Calculated properties

compound	space group	method	remark	result	expt.
BaSiC	P2, no. 3	hybrid DFT (HSE06)	-	calculated Eg^dir 1.15 eV	-
KVS2	R-3m	hybrid DFT (HSE06)	-	calculated Eg^dir 2.01 eV	-
MgBe₄Se₅	Cmc2₁, no. 36	hybrid DFT (HSE06)	-	calculated Eg^dir 4.45 eV; calculated band-gap energy (incl. SOC) 4.08 eV	-
columbite manganese niobate	-	r2SCAN+U	-	calculated Eg^dir 2.77 eV; calculated band-gap energy (incl. SOC) 2.73 eV	-
Ho₆ReO₁₂	P2₁/c, no. 14	hybrid DFT (HSE06)	4f levels left out	calculated Eg^dir 2.20 eV	-
GaAl₃As₄	P3m1, no. 156	hybrid DFT (HSE06)	-	calculated Eg^dir 1.93 eV	Ga0.25Al0.75As (alloy, F-43m): smallest direct gap = 2.42 eV (300 K, Schottky barrier photoresponse)
Sr₄Dy₄AgCu₂AuTe₆Se₆	Pm, no. 6	hybrid DFT (HSE06)	4f levels left out	calculated Eg^dir 1.03 eV	-
LiCd₅As₃Se	Ibca, no. 73	hybrid DFT (HSE06)	-	calculated Eg^dir 0.54 eV	-
BaCaMgTe₃	Cmcm, no. 63	DFT (r2SCAN)	-	calculated Eg^dir 2.03 eV	-
Li₃Y₃Se₂O₁₂	Ia3̄d, no. 230	hybrid DFT (HSE06)	-	calculated Eg^dir 4.87 eV; calculated band-gap energy (incl. SOC) 4.86 eV; density 4.94 g cm⁻³; energy above the convex hull of competing phases 64 meV/atom	-
beta-gallium(III) selenide	Cc, no. 9	hybrid DFT (HSE06)	-	calculated Eg^dir 2.10 eV; density 4.90 g cm⁻³; energy above the convex hull of competing phases -16 meV/atom	band gap = 1.98 eV (β, 300 K, electrical)
Bi2FeTa3O12	Pc	r2SCANh	-	calculated Eg^dir 3.27 eV; calculated band-gap energy (incl. SOC) 3.22 eV; density 8.86 g cm⁻³; energy above the convex hull of competing phases 24 meV/atom	-